Calculated properties

tetragonal yttrium oxyiodide (YOI) (space group P4/nmm), isolated sheet, 3 ML by HSE06@PBE -> computed smallest direct gap 4.796 eV
monoclinic ordered Ta0.5Nb0.5P (space group Cm) by PET-OMat-S (machine-learned potential) -> bulk modulus 197 GPa